Simulation summary

When an ordered monolayer of the silanetriol C11H26O4Si (O-H* + R-Si(OH)3 → O-Si(OH)2R* + H2O, R = 11-hydroxyundecyl) on β-Si3N4(0001) surface with 6.0 OH/nm² and 6.0 NH/nm² (areal density 2 nm⁻², 1-molecule supercell) is calculated with r²SCAN+rVV10 on rev-vdW-DF2 geometries (remark: this kind of calculation missed its lab check; such changes were mostly too negative; the silanes aren't cross-linked), the change in work function on coating (the step in the vacuum level, with no band bending) is -0.80 eV.
When an ordered monolayer of the sulfonic acid C18H38O3S (R-SO3H → RSO3* + ½ H2, R = octadecyl) on unmodified copper (111) (areal density 3.64 nm⁻², 1-molecule supercell) is calculated with r²SCAN+rVV10 on rev-vdW-DF2 geometries (remark: this kind of calculation missed its lab check; such changes were mostly too negative), the change in work function on coating is 0.00 eV.
When an ordered monolayer of the phosphonic acid C11H25O4P (R-PO(OH)2 → RPO3H* + ½ H2, R = 11-hydroxyundecyl) on unmodified molybdenum (110) (areal density 4.77 nm⁻², 1-molecule supercell) is calculated with optB88-vdW on rev-vdW-DF2 geometries (remark: this kind of calculation missed its lab check; such changes were mostly too negative; noisy by about 0.05 eV), the change in work function on coating is -2.29 eV.
When an ordered monolayer of the phosphonic acid C12H27O3P (R-PO(OH)2 → RPO3H* + H*, R = dodecyl, H* on a surface anion) on bare anatase TiO2(101) (3.45 molecules per nm², 2 per cell) is calculated with optB88-vdW on rev-vdW-DF2 geometries (remark: this kind of calculation missed its lab check; such changes were mostly too negative), the change in work function on coating (the step in the vacuum level, with no band bending) is -1.34 eV.
We ran rev-vdW-DF2 on an ordered monolayer of the thiol C8H18S (R-SH → RS* + H*, R = octyl, H* on a surface anion) on clean (001) surface of monoclinic HfO2 (areal density 3.79 nm⁻², 1-molecule supercell) (remark: this kind of calculation missed its lab check; such changes were mostly too negative) and found that its change in work function on coating (the step in the vacuum level, with no band bending) is -1.23 eV.
When an ordered monolayer of the alcohol C18H38O (R-OH → RO* + ½ H2, R = octadecyl) on unmodified tungsten (110) (areal density 4.04 nm⁻², 2-molecule supercell) is calculated with rev-vdW-DF2 (remark: this kind of calculation missed its lab check; such changes were mostly too negative), the change in work function on coating is -2.16 eV.
We ran rev-vdW-DF2 on an ordered monolayer of the carboxylic acid C9H18O2 (R-COOH → RCOO* + ½ H2, R = octyl) on unmodified gold (111) (areal density 4.58 nm⁻², 1-molecule supercell) (remark: this kind of calculation missed its lab check; such changes were mostly too negative; without the herringbone reconstruction) and found that its change in work function on coating is -0.90 eV.
When an ordered monolayer of the carboxylic acid C13H26O2 (R-COOH → RCOO* + H*, R = dodecyl, H* on a surface anion) on clean (001) surface of monoclinic WO3 (areal density 3.69 nm⁻², 2-molecule supercell) is calculated with r²SCAN+rVV10 on rev-vdW-DF2 geometries (remark: this kind of calculation missed its lab check; such changes were mostly too negative; protons moved, so the layer isn't quite the equation's product), the change in work function on coating (the step in the vacuum level, with no band bending) is -1.96 eV.
We ran optB88-vdW on rev-vdW-DF2 geometries on an ordered monolayer of the carboxylic acid C13H26O2 (R-COOH → RCOO* + H*, R = dodecyl, H* on a surface anion) on pristine Cu2O(111) (areal density 4.84 nm⁻², 3-molecule supercell) (remark: this kind of calculation missed its lab check; such changes were mostly too negative; a non-stoichiometric surface may be more stable; not every molecule is bonded to the surface; protons moved, so the layer isn't quite the equation's product; includes a rearrangement of the surface) and found that its change in work function on coating (the step in the vacuum level, with no band bending) is -1.53 eV.
We ran rev-vdW-DF2 on an ordered monolayer of the thiol C8H18S (R-SH → RS* + H*, R = octyl, H* on a surface anion) on bare wurtzite ZnO(10-10) (areal density 2.98 nm⁻², 1-molecule supercell) (remark: this kind of calculation missed its lab check; such changes were mostly too negative) and found that its change in work function on coating (the step in the vacuum level, with no band bending) is -1.21 eV.
We ran rev-vdW-DF2 on an ordered monolayer of the thiol C10H5F17S (R-SH → RS* + ½ H2, R = 1H,1H,2H,2H-perfluorodecyl) on bare TiN(100) (3.2 molecules per nm², 2 per cell) (remark: this kind of calculation missed its lab check; such changes were mostly too negative) and found that its change in work function on coating is 1.54 eV.
When an ordered monolayer of the carboxylic acid C12H24O3 (R-COOH → RCOO* + H*, R = 11-hydroxyundecyl, H* on a surface anion) on adsorbate-free α-Al2O3(0001) (areal density 3.41 nm⁻², 2-molecule supercell) is calculated with rev-vdW-DF2 (remark: this kind of calculation missed its lab check; such changes were mostly too negative), the change in work function on coating (the step in the vacuum level, with no band bending) is -1.33 eV.
We ran optB88-vdW on rev-vdW-DF2 geometries on an ordered monolayer of the aminosilane C16H37NSi (O-H* + R-SiMe2(NMe2) → O-SiMe2R* + HNMe2, R = dodecyl) on α-quartz SiO2(0001) with 9.7 geminal silanols per nm² (1.95 molecules per nm², 2 per cell) (remark: this kind of calculation missed its lab check; such changes were mostly too negative) and found that its change in work function on coating (the step in the vacuum level, with no band bending) is -0.89 eV.
We ran r²SCAN+rVV10 on rev-vdW-DF2 geometries on an ordered monolayer of the alkene C8H7F9 (Si-H* + R-CH=CH2 → Si-CH2CH2R*, R = 1H,1H,2H,2H-perfluorohexyl) on H-terminated Si(100)-(2×1) (one H per dimer atom) (areal density 2.26 nm⁻², 2-molecule supercell) (remark: this kind of calculation missed its lab check; such changes were mostly too negative) and found that its change in work function on coating (the step in the vacuum level, with no band bending) is 0.45 eV.
We ran optB88-vdW on rev-vdW-DF2 geometries on an ordered monolayer of the phosphonic acid C18H39O3P (R-PO(OH)2 → RPO3H* + H*, R = octadecyl, H* on a surface anion) on clean (-111) surface of monoclinic ZrO2 (areal density 2.25 nm⁻², 1-molecule supercell) (remark: this kind of calculation missed its lab check; such changes were mostly too negative; protons moved, so the layer isn't quite the equation's product) and found that its change in work function on coating (the step in the vacuum level, with no band bending) is -1.06 eV.
We ran rev-vdW-DF2 on an ordered monolayer of the sulfonic acid C8H18O3S (R-SO3H → RSO3* + ½ H2, R = octyl) on unmodified ruthenium (0001) (areal density 3.97 nm⁻², 1-molecule supercell) (remark: this kind of calculation missed its lab check; such changes were mostly too negative) and found that its change in work function on coating is -2.91 eV.
When an ordered monolayer of the thiol C2H6S (R-SH → RS* + ½ H2, R = ethyl) on unmodified cobalt (0001) (areal density 3.81 nm⁻², 1-molecule supercell) is calculated with rev-vdW-DF2 (remark: this kind of calculation missed its lab check; such changes were mostly too negative), the change in work function on coating is -1.89 eV.